Computed values

Formula	System	Theory	Remark	Binding energy E_b of the zirconium 3d5/2 level with respect to the vacuum level of the surface without adsorbates (calibrated to one measured line) [eV]
hydroxylated monoclinic ZrO2 (-111) facet with 4.5 μ-OH groups per nm²	surface Zr atom (bonded to 7 O and H; 1.2 Å below the adsorbate-free surface's top heavy atom) beside intact adsorbed SiH2(NHtBu)2, coverage 0.75 per nm²	HSE06 ΔSCF on r2SCAN+rVV10 geometries	its lab check passed, but had no case like this; its calibration, in a metal, may not carry over; a bond of the surface opens; less sure for a transition metal in a compound	186.47